DFT results

the reaction IrF5* → IrF4* + F* on Ir(211) by r2SCAN+rVV10//rev-vdW-DF2 (remark: the same calculation in rev-vdW-DF2 missed its lab check) → activation energy (E$_a$) relative to the adsorbed reactant state 0.23 eV
amorphous SiO$_2$ surface at a coverage of 4.1 OH per nm², C atom (in a molecule with no bond to the surface; bonded to H, C and 2 Co) of intact adsorbed dicobalt hexacarbonyl tert-butylacetylene, coverage 0.69 × 10¹⁴ cm⁻² by r2SCAN on r2SCAN+rVV10 geometries (remark: one small patch, and a learned potential made the glass; the surface is metastable, as it has a lower form) → initial-state Bader charge of C (no core hole) -0.31 e, Bader charge of C with the core hole (hole charge included) -1.25 e, adsorbate's uptake of Bader electrons in response to core ionisation (overstates the charge transfer) 0.06